Calculated properties

When Ba4GaGe7 (space group P-6m2) is calculated with HISS+SOC (remark: doubtful: the cell and its end members may not have kept one structure), the mixing energy relative to BaGa₂ and BaGe₂ in the P6/mmm structure is -23.69 meV atom⁻¹.
When CaSn2Se3 (space group C2/m) is calculated with PBEsol (remark: doubtful: it relaxed to a cell whose proportions differ from the given one's by over 8%), the min. optical phonon freq. at Γ (imag. as negative) is 58.73 1/cm.
When Au₈CuSn₂ (space group C2/m) is calculated with PET-OMat-S (machine-learned potential), the average volume per atom is 19.3 Å³/atom.
When the (1 0 0) ordered Hg₀.₆Zn₀.₄Te surface (space group C2) (10.0 Å film) is calculated with r2SCAN+D3(BJ), the ionization potential is 5.48 eV.
When a neutral O interstitial in Sc8C3Se3O (space group R-3m) (30-atom cell, from the pure elements) is calculated with r2SCAN, the formation energy is -5.81 eV.
We ran N12-SX on Rb₂CaZn₂S₄ (space group C2/m) and found that its calculated direct band gap is 3.541 eV.
When Sr₃SnGe₂F₁₈ (space group Immm) is calculated with mBEEF, the electron band mass is 0.73 m_0.
We ran r2SCAN on Nb replacing Mg in spinel Mg₂VO₄ (1 in 8) and found that its average DOS within approximately ±0.4 eV of the Fermi level is 0.228 states/eV per atom, its near-EF spin polarization is 98.66 %, its total spin magnetic moment of the cell is 7 μB and its largest single-site spin moment (m_max) is 1.490 μB.
We ran r2SCAN on Ga₂Al₂PAs₃ (space group Pmm2) and found that its enthalpy of formation is -0.56 eV per atom.
When MoRuGe4 (space group P21/m) is calculated with r2SCAN, the average volume per atom is 15.5 Å³/atom.
We ran MS-B86bl on the (101̄0) Y₃NiGa₃Si₂ surface (space group P6̄2m) (11.8 Å film) and found that its average DOS within approximately ±0.2 eV of the Fermi level is 0.328 states/eV per atom.
When Na replacing Nb in monoclinic fergusonite LuNbO₄ (1 in 4) is calculated with HSE06, the substitution energy is 12.68 eV.